First-principles data

PBE predicts that rhombohedral LiBrF$_{6}$ (R$\bar{3}$, No. 148) (remark: doubtful: it includes the strain energy of another functional's geometry) has a formation energy of -1.45 eV/atom.